{"compound": "hexagonal gallium nitride", "system": "O–Fe complex (O_N–Fe_Ga), charge +1, spin 5/2, about Cs symmetry", "method": "r2SCAN on HSE06 geometries", "net spin on all the Fe atoms [electrons]": 4.01, "net spin on all the Ga atoms [electrons]": 0.11, "net spin on all the N atoms [electrons]": 0.76, "net spin on all the O atoms [electrons]": 0.12}